With r2SCAN meta-GGA, we obtain for the sulfur interstitial (S_i) in W [Im-3m] (S2 partial pressure of 1 bar, provided no compound precipitates) (remark: not checked against measurements) a log10 of the solubility in S atoms per host atom (100 °C) of -79.6, a log10 of the solubility in S atoms per host atom (400 °C) of -46.3 and a log10 of the solubility in S atoms per host atom (800 °C) of -30.8.